DFT results

At the r2SCAN+rVV10 level, tetragonal ordered Ta1.5Nb0.5Se [P4mm] shows a G of 51 GPa and a Young modulus of 128 GPa. At the Meep, on r2SCAN level, orthorhombic Zr4C3O [Cmmm] shows a contrast of the reticle's dense line/space pattern of 98.3 % and a mask-induced best-focus difference between two pitches of 5.9 nm. According to r2SCAN+U, monoclinic Zn2CoTeO6 [C2/c] (remark: the magnetic order is undecided) has a largest local moment of 2.60 μB, a μ0M of 0.00 T and an energy gain of the FM state over the most stable alternative spin configuration of 0.0 meV per magnetic atom. At the rev-vdW-DF2 level, trigonal Sb2Se [P-3m1] shows a crystal density of 6.15 g/cc, an energy above the convex hull of competing phases of 5 meV per atom and a DOS(EF) of 0.06 per eV per atom. According to r2SCAN+rVV10, hexagonal Ba3Te2O9 [P63/mmc] has a bulk modulus B0 of 81 GPa. According to DFT (r2SCAN), the (0 1 1) orthorhombic CsNa2P surface [Pmmn] has a surface energy per unit area of 0.24 J/m2. According to r2SCANh, monoclinic Zn(N3)2 [C2] has a magnetization M of 0.00 μ_B/atom. At the hybrid DFT (HSE06) level, chalcopyrite LiInSe2 shows a computed smallest valence-to-conduction band separation at the same k-point of 2.57 eV. As measured, LiInSe2 (orthorhombic, Pna21) has a band gap of 2.86 eV (direct). At the DFT (r2SCAN) level, rhombohedral TaBe3 [R-3m] shows a formation energy per atom of -0.26 eV per atom. At the an optimally tuned hybrid (PBE-based, with a spin-orbit correction) level, monoclinic BeSnAsP [Cc] shows a computed lowest direct band gap minus fundamental band gap from the optimally tuned hybrid of 0.16 eV. According to r2SCAN+rVV10, tetragonal Tl4PbSe3 [I4/mcm] has a G of 18 GPa and a Young modulus of 48 GPa. At the HSE06, with r2SCAN's spin-orbit correction level, ZnIn2GeN4 [I-42m] shows a computed photodiode band gap of 1.54 eV. According to DFT (r2SCAN), rhombohedral LaMg2Ni9 [R-3m] has a proportion of the positive part of the thermal expansion coefficient α at 300 K cancelled by phonons with Grüneisen parameter γ < 0, from the r2SCAN functional of 0.00 % and a r2SCAN full-QHA average linear CTE at 300 K of 12.5 10⁻⁶/K. According to Boltzmann equation in r2SCAN+rVV10, monoclinic ordered CuGaSe1.5S0.5 [C2] has an off-diagonal share of the lattice thermal conductivity at 300 K from r2SCAN Boltzmann transport of 1.25 %, a max-to-min anisotropy ratio of the phonon thermal conductivity at 300 K from r²SCAN BTE calculations of 1.14, a smallest eigenvalue of the κL tensor at 300 K (r2SCAN-BTE) of 7.13 W/mK, a mean relative phonon linewidth at 300 K (BTE, r2SCAN) of 1.92 % and an isotropic average of the lattice thermal conductivity tensor at 300 K (Boltzmann transport, r2SCAN meta-GGA) of 7.69 W/mK. According to Boltzmann equation in r2SCAN, trigonal CaBeO2 [P3121] (temperature: 300, grain: 1) has an isotropic average of the lattice thermal conductivity tensor at 300 K (Boltzmann transport, r2SCAN meta-GGA) of 9.35 W/mK, a smallest eigenvalue of the κL tensor at 300 K (r2SCAN-BTE) of 8.75 W/mK, a max-to-min anisotropy ratio of the phonon thermal conductivity at 300 K from r²SCAN BTE calculations of 1.21, a mean relative phonon linewidth at 300 K (BTE, r2SCAN) of 1.66 %, an off-diagonal share of the lattice thermal conductivity at 300 K from r2SCAN Boltzmann transport of 5.08 % and an isotropically averaged lattice contribution to the thermal conductivity at 300 K for a crystallite size of 1 nm (Boltzmann equation, r2SCAN functional) of 1.35 W/mK. At the Boltzmann equation in the hybrid HSE06 level, monoclinic TbMoO4F [P21/c] (temperature: 300) shows a HSE06-BTE ⟨κl⟩ at 300 K of 2.37 W/mK, a lattice thermal conductivity along the least conductive direction at 300 K (BTE, HSE06) of 2.17 W/mK, a ratio of maximum to minimum directional lattice thermal conductivity at 300 K from the Boltzmann transport equation with HSE06 of 1.23, an avg. phonon linewidth/frequency (300 K, BTE, HSE06) of 2.93 % and an off-diagonal fraction κOD/κL at 300 K from phonon Boltzmann transport at the HSE06 level of 14.60 %. At the DFT (r2SCAN) level, trigonal U3P2S [P-3m1] shows a crystal density of 9.82 g/cc, an energy above the convex hull of competing phases of 5 meV per atom, a cohesive energy Ec of 5.85 eV per atom and a DOS(EF) of 0.47 per eV per atom. According to DFT (r2SCAN), the (0 0 1) orthorhombic CoRu3 surface [Cmmm] has a vacuum work function of 4.49 eV. At the DFT (r2SCAN) level, rhombohedral LuBi3O6 [R-3] shows an atomic volume of 16.1 Å3/atom. According to DFT (r2SCAN), cubic Ti6Al2C [Fm-3m] has a magnetization M of 0.26 μ_B/atom. According to hybrid DFT (HSE06), orthorhombic Li3GaSiO5 [Pna21] has an atomic volume of 10.2 Å3/atom. According to r2SCAN, from the optical spectrum, MoSi2-type Hf2Cu [I4/mmm] has an intraband plasma frequency of 3.58 eV. At the DFT (r2SCAN) level, the (2 1 1) pyrochlore Dy2Sn2O7 surface (remark: may be polar) shows a surface energy per unit area of 2.02 J/m2. According to r2SCAN+rVV10, rhombohedral ZnGaSbTe [R3m] has an a-axis lattice thermal conductivity at 300 K (r2SCAN, phonon BTE) of 16.76 W/mK, a lattice thermal cond. κ_latt ∥ b (T = 300 K, r2SCAN, Boltzmann eq.) of 16.76 W/mK, a lattice contribution to the c-axis thermal conductivity at 300 K from Boltzmann transport theory at the r2SCAN level of 16.29 W/mK, a Λ50 at 300 K (phonon BTE, r2SCAN) of 114.5 nm, a r2SCAN-BTE orientationally averaged lattice thermal conductivity at 300 K in the isotopically pure limit of 17.18 W/mK and a fractional four-phonon contribution to the inverse lifetime of heat-carrying phonons at 300 K from Boltzmann transport theory at the r2SCAN level of 15.8 %. At the DFT (r2SCAN) level, cubic Ta3Mo [Fm-3m] shows a root mean square Fermi velocity of 6.80 10⁵ m/s, an ωp (E ∥ a) of 8.36 eV, a plasma frequency ωp along b of 8.36 eV and an ωp (E ∥ c) of 8.36 eV. At the r2SCAN+rVV10 level, monoclinic SnTe5 [C2] shows a crystal density of 6.53 g/cc, an energy above the convex hull of competing phases of 60 meV per atom, a cohesive energy Ec of 2.70 eV per atom and a DOS(EF) of 0.47 per eV per atom. At the DFT (r2SCAN) level, monoclinic Sr3Zn2As4 [C2/m] shows a G of 32 GPa and a Young modulus of 80 GPa. At the HSE06, with r2SCAN's spin-orbit correction level, Ba7B4S13 [C2/c] shows a computed photodiode band gap of 3.47 eV. According to DFT (r2SCAN), the (1 1 -2) monoclinic CuCd2GaS4 surface [Cm] has a surface energy per unit area of 0.33 J/m2. At the DFT (r2SCAN) level, trigonal Fe3Co4Ge2 [P-3m1] shows a ratio of the two largest principal plasma energies (smaller/larger) of 1, a flat-surface absorptance averaged over the solar spectrum of 41 %, a visible light transmittance of a film 10 nm thick of 21 %, a quasi-static Q_LSPR (−ε1/ε2) at 633 nm of 0.00, an optical reflectivity at a wavelength of 633 nm of 55 % and a reflectance difference between polarizations at 633 nm of 2 points. At the r2SCAN+rVV10 level, triclinic LaB2O4Cl [P-1] shows a crystal density of 4.04 g/cc, an energy above the convex hull of competing phases of 8 meV per atom and a cohesive energy Ec of 6.70 eV per atom. According to r2SCAN+D4, 1T-RhTe2 [P-3m1] has a magnetization M of 0.00 μ_B/atom.